First-principles data

Crystal, System, Functional, Remark, ∫(ρ↑ − ρ↓) dV over the atom's Voronoi cell [electrons]
Si-I, "(H_i + Zn_Si) complex, charge 0, spin 1/2, about C1 symmetry, nucleus: Si with 4 Si at 2.36 to 2.37 Å, 3.76 Å from the atom with the most spin", PBEsol on HSE06 geometries, probably depends on the cell's size, 0.024